Calculated properties

compound, space group, system, expt., functional, remark, result
hexagonal close-packed nickel, -, "+3% strain along [0001], no Poisson relaxation", "unstrained Ni (phase not stated): band gap 0 eV (a metal, no gap)", LDA, -, calculated band gap 0.00 eV
Al2MnBa2O6, "R-3m, #166", -, -, PBEsol, -, mass per unit volume 4.900 g/cm^3; mean nearest-neighbour distance 1.930 angstrom; cell parameter a 5.787 angstrom; c-axis length 16.81 angstrom; average Al-site bond length (3 nearest neighbors) 1.708 angstrom
SnGe5S6, "P2/m, #10", -, -, PET-OMat-S (machine-learned potential), -, B_0 61 GPa
Ti2Al2O7, "C2/m, #12", -, -, HSE06, -, atomic volume 11.4 Å³ per atom
Ta2WS2Te4, "P3m1, #156", -, -, r²SCAN+D3(BJ), -, enthalpy of formation -0.43 eV/atom
α-tungsten hexachloride, -, under 3 GPa, -, r²SCAN+rVV10, -, hole conductivity effective mass (directional harmonic mean) 0.748 m₀
Cd2Pt3Fe, "P4/mmm, #123", -, -, HSE12s, -, magnetic moment 0.72 μB/atom
Ge9Sn, "I-4, #82", -, -, GFN1-xTB (tight binding), -, electronic DOS in a window of about ±0.2 eV centered on the Fermi energy 0.018 states/eV per atom; isotropic shear modulus μ (Hill approximation) 32.63 GPa; Young's modulus (Voigt–Reuss–Hill average) 84.75 GPa; C11 108.8 GPa; C12 48.11 GPa; C13 53.34 GPa
Fe4ReTi, "F-43m, #216", -, -, r2SCAN, -, enthalpy of formation -0.04 eV/atom
Al4Cu2Ag, "Cmmm, #65", lattice parameters set to RhCu2Al4 values, -, PBEsol, -, electronic DOS in a window of about ±0.2 eV centered on the Fermi energy 0.276 states/eV per atom
Ti4Sn3SrO12, "Amm2, #38", "-1.5% strain along [010], no Poisson relaxation", -, PBEsol, doubtful, hole conductivity effective mass (directional harmonic mean) 0.716 m₀
Zn4SSePo2, "I-42m, #121", uniaxial [110] strain of +3%, -, r2SCAN, -, strain energy 4.667 meV/atom; σ_uniaxial (tensile > 0) 1.900 GPa
Au5GaP, P4/mmm, -, -, PBEsol, -, lowest q = 0 optical phonon frequency ν_opt (minus sign if imaginary) 35.87 cm^-1
AlCr5V6, "Immm, #71", -, -, r2SCAN, -, atomic volume 12.5 Å³ per atom
Al4SbAs3, "Amm2, #38", -, -, r2SCAN, -, average electron effective mass 0.21 m₀
BaZn2O3, Immm, -, -, vdW-DF-cx, without LO-TO splitting, highest phonon wavenumber at q = 0 (without LO–TO splitting) 541 cm^-1
Mo3WO12, Cm, +1% biaxial strain in the (001) plane, -, r²SCAN+rVV10, -, cell parameter a 7.809 angstrom; b-axis lattice constant 7.480 angstrom; c-axis length 7.127 angstrom; mass per unit volume 5.574 g/cm^3; mean nearest-neighbour distance 1.770 angstrom; shortest Mo–neighbor distance in the first coordination shell 1.672 angstrom
MoTi3C3N, "R3m, #160", under biaxial strain of -2.25% in the (10-10) plane, -, PET-MAD-S 1.6 (machine-learned potential), -, atomic volume 9.8 Å³ per atom
Ni4Co5Ir, "P3m1, #156", -, -, PBEsol, -, electronic DOS in a window of about ±0.2 eV centered on the Fermi energy 1.160 states/eV per atom; electron spin polarization in an energy window around E_F -49.65 %; highest spin magnetic moment among all atomic sites 1.703 μ_B
Ga5N2As2Sb, "Cm, #8", -, -, PBEsol, -, electronic DOS in a window of about ±0.2 eV centered on the Fermi energy 0.110 states/eV per atom
Co2Ni2Mo3Ta, "Fmm2, #42", -, -, r2SCAN, -, atomic volume 13.1 Å³ per atom
ZrB2C, "R-3m, #166", -, -, LDA, without LO-TO splitting, highest phonon wavenumber at q = 0 (without LO–TO splitting) 1419 cm^-1
CrAsSe4, "C2/m, #12", ↑↑↓, -, rev-vdW-DF2, -, mean nearest-neighbour distance 2.501 angstrom
La4NiPdSn8, Cm, -, -, MACE-MPA-0 (machine-learned potential), without LO-TO splitting, highest phonon wavenumber at q = 0 (without LO–TO splitting) 223 cm^-1
Ga4NiRu2Y, "R-3m, #166", -, -, HSE03, -, calculated band gap 0.00 eV
CoRb3H6, "Fm-3m, #225", under biaxial strain of +1.2% in the (111) plane, -, r2SCAN, -, strong-absorption onset (α = 10 μm⁻¹) 4.364 eV; reflectivity R(λ = 589 nm) 10.08 %; n(589 nm) 1.930; extinction coefficient at 589 nm 0.000; n(193 nm) 1.353; extinction coefficient at 193 nm 0.808
Pb4Ge3Sn, "Cmm2, #35", under biaxial strain of +3% in the (100) plane, -, r2SCAN, -, atomic volume 34.2 Å³ per atom
FeSc2Mg, "P4/mmm, #123", "(001) plane strained biaxially by +2%, remaining dimensions unchanged", -, PBEsol, without LO-TO splitting, highest phonon wavenumber at q = 0 (without LO–TO splitting) 281 cm^-1
Pt4PdCo2, "I4mm, #107", -, -, AM05, -, electronic DOS in a window of about ±0.2 eV centered on the Fermi energy 1.226 states/eV per atom; electron spin polarization in an energy window around E_F -30.69 %; highest spin magnetic moment among all atomic sites 1.950 μ_B
IrSr2H5, "I4mm, #107", -, -, mTASK, doubtful, average electron effective mass 0.91 m₀
Pb2SnSTe2, "C2/m, #12", Immm ordering, -, HSE12, -, calculated band gap 0.82 eV
Ta3ReS6Se2, Imm2, -1.5% biaxial strain in the (010) plane, -, HSE06+D3(BJ), -, calculated band gap 0.00 eV